Simulation summary

[In(C₄H₃O₄)(OH)(H₂O)₄]+ in water, octahedral, singlet, ligand bound by 1 carboxyl O, protonated at carboxyl O; ligand, in any protonation state: maleate by ωB97M-V/SMD//B3LYP-D4 with 12 explicit outer waters -> total intrinsic atomic orbital (IAO) charge on the outer waters 0.37 e
gas-phase reaction BCl2Br → BCl2 + Br by a collision-limit estimate on PBE0-D3(BJ) (remark: not checked against measurements) -> log10 k_∞ (s⁻¹), upper bound, 200 °C -28.4, log10 k_∞ (s⁻¹), upper bound, 300 °C -20.6, log10 k_∞ (s⁻¹), upper bound, 400 °C -15.1
gaseous PbOF⁺, singlet, cation of: fluorooxolead by ωB97X-D3(BJ) (remark: a ground state's spin is unsure) -> R_Pb–O 2.103 Å, R_Pb–F 2.361 Å, F–Pb–O interatomic angle 38 °
amorphous Si₃N₄, surface groups: 4.3 NH₂/nm² + 4.3 NH/nm², reaction [C5H7O2]* + Ru(dmpd)2 → dmpd* + [C5H7O2]Ru(dmpd) (Ru(dmpd)2 = bis(2,4-dimethylpentadienyl)ruthenium) at a full inhibitor layer of acetylacetone (enol) (bound by Hacac + NH2* → C5H7O2* + NH3; 3.4 per nm²), 1.16 nm² cell, gas at 10 Pa by transition-state theory on rev-vdW-DF2//r2SCAN+rVV10 (remark: not checked against measurements; from a constrained structure, not a true saddle; its edge-sharing tetrahedra may be unusually reactive; one patch of a glass that a learned potential made; the final products' energy is unknown; the slab has a lower form; with estimated vibrations) -> log10 of the net rate per site in s⁻¹ at 150 °C, for this reaction in the absence of competing ones -88.5, log10 of the net rate per site in s⁻¹ at 250 °C, for this reaction in the absence of competing ones -72.0, log10 of the net rate per site in s⁻¹ at 350 °C, for this reaction in the absence of competing ones -60.8
one Rh atom on a perfect, vacancy-free 1H-TaS₂ ML sheet (freestanding) by rev-vdW-DF2 (remark: not checked against measurements; a trap on the path costs more to leave) -> barrier to cross the sheet from its landing position 2.28 eV
Ir(111), with a quarter layer of O in fcc hollows (2×2), C atom (bonded to 3 H and N; one of 8 alike) of intact adsorbed Sn(NMe2)4, coverage 0.98 per nm² by PBEsol ΔSCF on r2SCAN+rVV10 geometries (remark: its lab check passed, but had no case like this; partly dissociated, with a bond stretched by over 18%) -> E_B(C 1s) (E_F = 0, calibrated to one experimental line) 284.32 eV
bixbyite indium(III) oxide (Ia3̄, No. 206), P-on-O substitution, net spin 1 μB at charge +2 and 0 μB at charge +1 by HSE06 hybrid DFT (remark: it has rearranged away from the named sites; one charge is never the lowest (negative U); the host also self-traps holes; such energies were too low in their lab check) -> E_em for hole capture at q = +1 (vertical, if radiative) 0.74 eV, vertical absorption energy for exciting a valence band electron to the defect at charge +2 2.39 eV
Cl atom elimination from C₂H₃Cl upon gas-phase electron capture to leave the C₂H₃⁻ anion, parent molecule: chloroethylene by PBE0-D3(BJ)//ωB97X-D3(BJ) (remark: not checked against measurements) -> thermochemical threshold at 0 K 3.51 eV
splitting of Si₂H₆* into 2 SiH₃* on the IrSi(011) slab terminated by Si atoms (axes ordered b < a < c) by optB88-vdW//rev-vdW-DF2 (remark: not checked against measurements) -> energy change of the surface reaction, each species adsorbed on its own -2.22 eV
densified vitreous SiO₂, one Kr atom, at one cell's bottleneck, in a ring of 9 Si and 9 O atoms, centred 2.16 Å from the nearest atom of the undisturbed glass, closest contact Kr to O 2.62 Å, at the transition state by r2SCAN+rVV10 (remark: the glass is a bond-switching model) -> highest harmonic frequency from the guest-only partial Hessian 230 cm⁻¹, 2nd highest harmonic vibrational wavenumber of the guest in the rigid glass 150 cm⁻¹
Rh(100) with N at the transition state for inward diffusion, 1.7 N atoms/nm², between its most stable site up to 2.15 Å deep and that 2.15 to 4.3 Å deep by rev-vdW-DF2 -> vertical offset of N above the highest atoms of the clean substrate -2.31 Å, closest nitrogen–rhodium contact distance 1.82 Å, Bader charge on N -0.75 e
Si(OEt)4 adsorbed on bare MgO(100), coverage 0.71 per nm², intact by r2SCAN+rVV10 -> shortest bond length between an O atom of the adsorbate and an Mg atom of the surface 2.15 Å, shortest bond length between an Si atom of the adsorbate and an O atom of the surface 1.67 Å, maximum adsorption-induced Si–O bond length change 0.119 Å